Computed values

r²SCAN gives orthorhombic ScMgGaAl (Pmmm) an occupation n_3p per Al atom of 2.5 and an occupied Al 3p band center relative to the Fermi level of -2.84 eV. r²SCAN predicts that tetragonal TiV2W (P4/mmm) has an occupation n_3d per Ti atom of 2.9, an occupied Ti 3d band center relative to the Fermi level of -1.52 eV, an occupation n_3d per V atom of 3.9, an occupied V 3d band center relative to the Fermi level of -1.44 eV, an occupation n_5d per W atom of 5.1 and an occupied W 5d band center relative to the Fermi level of -2.05 eV.